ThPo2Br2 (C2/m, no. 12) by r2SCAN+rVV10 => u_rms(Th) along a at 298 K 0.115 angstrom, root-mean-square displacement of thorium atoms along b at 298 K 0.115 angstrom, Th c-axis RMS displacement at 298 K 0.135 angstrom, u_rms(Po) along a at 298 K 0.124 angstrom, root-mean-square displacement of polonium atoms along b at 298 K 0.138 angstrom, Po c-axis RMS displacement at 298 K 0.138 angstrom
MgRu2O6 (P-31m, no. 162) by r2SCAN meta-GGA => Mg c-axis RMS displacement at 298 K 0.080 angstrom, rms vibrational amplitude of magnesium in a direction perpendicular to c at 298 K 0.084 angstrom, Ru c-axis RMS displacement at 298 K 0.070 angstrom, rms vibrational amplitude of ruthenium in a direction perpendicular to c at 298 K 0.064 angstrom, O c-axis RMS displacement at 298 K 0.082 angstrom, rms vibrational amplitude of oxygen in a direction perpendicular to c at 298 K 0.076 angstrom
KZn2(BO3)Cl2 (R32, no. 155) by r2SCAN meta-GGA => O c-axis RMS displacement at 298 K 0.192 angstrom, rms vibrational amplitude of oxygen in a direction perpendicular to c at 298 K 0.092 angstrom, Cl c-axis RMS displacement at 298 K 0.146 angstrom, rms vibrational amplitude of chlorine in a direction perpendicular to c at 298 K 0.198 angstrom
Ca3Cr3N5 (P-1) by r2SCAN meta-GGA => u_rms(N) along a at 298 K 0.095 angstrom, root-mean-square displacement of nitrogen atoms along b at 298 K 0.100 angstrom, N c-axis RMS displacement at 298 K 0.094 angstrom